Within HSE06 on r²SCAN geometries, a Ga atom (bonded to 4 O; 4.00 Å from the defect) at an O vacancy (charge 0; the missing O was bonded to 2 In, 1 Ga and 1 Zn; nearest metals Ga at 1.5 Å, Zn at 1.8 Å, In at 2.0 Å, In at 2.5 Å and Zn at 3.3 Å) in InGaZnO4 (amorphous, quench rate = 3 K/ps) (remark: such values missed their lab check; a learned potential made the glass) is found to have a C_Q (e²qQ/h) of ⁷¹Ga of 13.0 MHz.